DFT results

Q: What does DFT (PBE) give for thortveitite-type Sc2Ge2O7 in C2/m?
A: The crystal density is 4.083 g cm⁻³, the average distance from each atom to its closest neighbor is 1.825 angstrom, the cell parameter a is 6.608 angstrom, the lattice constant b is 8.804 angstrom, the c is 4.978 angstrom and the lattice angle β of the conventional cell is 102.8 °.

Task: estimate the DFT (PBEsol) result for the point defect P(C) (next to 3 Si and 1 Ta) in TaSiC₂ in P3m1 (6.25% P-doped).
Answer: density of states within about 0.4 eV of the Fermi energy 0.258 states/eV per atom

Task: estimate the DFT (PBEsol) result for Nb substituting for Zr (next to 3 C and 3 N) in ScZr2CN2 in P3m1 (25% Nb).
Answer: density of states within about 0.4 eV of the Fermi energy 0.245 states/eV per atom

Task: estimate the DFT (PBE) result for the neutral point defect Cᵢ in MoSiC₂ in P6₃mc (relative to the pure elements, supercell of 32 atoms).
Answer: formation energy 2.04 eV

Q: What does MACE-MPA-0 (machine-learned potential) give for the LaTiTaO₆ (11-20) surface in P312 (d_slab = 7.9 Å)?
A: The specific surface energy is 1.09 J/m2.

Task: estimate the DFT (r2SCAN) result for the SrGaAl₂Si (11-20) surface in P-3m1 (d_slab = 8.4 Å).
Answer: vacuum work function 3.77 eV

Q: What does DFT (PBEsol) give for TiSi in Cmmm?
A: The volume per atom is 14.1 Å³/atom.

Q: What does PBE+D3(BJ) give for ZnCdP₂O₆ in R3 (remark: doubtful: the cell and its end members may not have kept one structure)?
A: The mixing energy relative to CdPO₃ and ZnPO₃ in the R3 structure is 19.94 meV/atom.

Task: estimate the DFT (r2SCAN) result for the point defect Zn(In) (site 1 of 2) in In₂GaN₃ in P3m1 (substituted fraction x = 1/8) (remark: doubtful).
Answer: total magnetic moment per cell 0.206 μB and maximum local spin moment 0.034 μB

Q: What does WC give for an ultrathin sheet of Ga₈Te₃SeS₄ (remark: doubtful)?
A: The ionization energy is 5.51 eV.

Task: estimate the DFT-LDA result for the (110) surface of TiVC2 in P4/mmm (16.8 Å film).
Answer: density of states within about 0.2 eV of the Fermi energy 0.376 states/eV per atom

Task: estimate the MACE-MPA-0 (machine-learned potential) result for the ZrTaC₂ (110) surface in P4/mmm (d_slab = 4.6 Å).
Answer: specific surface energy 2.02 J/m2

Q: What does vdW-DF-C09 give for CrB-type niobium monoboride?
A: The density of states within about 0.2 eV of the Fermi energy is 0.235 states/eV per atom and the average Fermi velocity is 5.997 10⁵ m/s.

Q: What does DFT (r2SCAN) give for the point defect Cl(O) (4-fold site) in Ba₂SrSn₃O₉ in P-3m1 (substituted fraction x = 1/18)?
A: The cell parameter a is 5.908 angstrom, the c is 7.297 angstrom, the mean dopant–neighbour distance over the 2 closest atoms is 2.533 angstrom and the lattice volume change on a per-atom basis is 6.180 %.

Q: What does hybrid DFT (HSE06) give for a sheet of alpha-TiNBr in Pmmn (2 layers)?
A: The ionization energy is 6.89 eV.

Q: What does PBE+D3(BJ) give for the point defect Fe(Nb) in NbWS₂Se₂ in P3m1 (substituted fraction x = 1/4) (remark: doubtful)?
A: The density of states within about 0.4 eV of the Fermi energy is 0.167 states/eV per atom.